First-principles data

Ti3MoRh2 (#123); HSE06; computed band gap: 0.0 eV